Computed values

Calculations on an O vacancy occupied by a single H atom in amorphous In-Ga-Mg-O (In:Ga:Mg = 1:1:1) (12 electron-trapping sites sampled, Fermi level at the CBM) with r²SCAN (remark: a learned potential made the glass; not checked against measurements) yield a fraction of sites with stable charge state +1 of 100 %.